Within GGA-PBEsol, BaSr2Pd(0 0 1) surface in Cmcm (20.7 Å slab) is found to have a density of states within about 0.2 eV of the Fermi level of 0.700 states/eV per atom.